Simulation summary

## Ga vacancy near the Al2O3/Ga-terminated GaAs(001) interface, 0.8 Å deep in GaAs, measured from interface 1 (upper cation-terminated (001) face of GaAs against Al2O3), 2 As + 2 O neighbours
HSE06 results
remark: one site in one model; this method missed its lab check
isotropic HFCC (75As) of the atom with the largest spin population, charge state -2: 153.4 MHz

## P-for-In substitution near the interface of pseudomorphic In0.5Ga0.5As on InP(001), depth in InP = 1.0 Å relative to interface 1, first-shell neighbours 2×As, 2×P
HSE06 results
remark: one site in one model; this method missed its lab check
isotropic HFCC (75As) of the atom with the largest spin population, charge state +1: 644.9 MHz

## interstitial H near the interface of Al2O3 on In0.5Ga0.5As(110), 8.0 Å into the In0.5Ga0.5As from interface 2, the lower (110) face of In0.5Ga0.5As against Al2O3, bonded to 1 As at charge +1, bonded to 1 Ga at charge -1
HSE06 results
remark: one site in one model; this method missed its lab check
isotropic HFCC (75As) of the atom with the largest spin population, charge state 0: 355.0 MHz